Computed values

- oxygen at an interstitial site near the junction of monoclinic-phase HfO2(001) and amorphous SiO2, 5.2 Å past interface 2 into the amorphous SiO2, for q = +1 bound to 1 O + 2 Si, for q = -2 bound to 2 Si: HISS (remark: one site in one model; the same calculation in HSE06 missed its lab check) CTL (+1/0) relative to the m-HfO2 VBM 0.35 eV